First-principles data

With r2SCAN meta-GGA, we obtain for an O atom (bonded to 2 In and 1 Ga; 3.43 Å from the defect) at an O vacancy holding one H (charge -1; as H on metal; the missing O was bonded to 2 Ga and 1 Zn; nearest metals In at 2.0 Å, In at 2.1 Å, In at 2.4 Å, Ga at 2.8 Å and Ga at 3.5 Å) in amorphous-phase InGaZnO$_4$ (remark: not checked against measurements; a learned potential made the glass; it may ionize in a larger cell; metals trap two of the electrons, and in HSE06 such forms are almost never as stable as charge +1; without the cell's charged background, about 0.2 eV higher per unit of positive charge; with the core hole its sign may differ) an initial-state O 1s binding-energy shift (relative to its element's mean in the defect-free film) of -0.18 eV and an initial-state O 1s binding-energy shift (relative to the same atom without the defect) of -0.11 eV.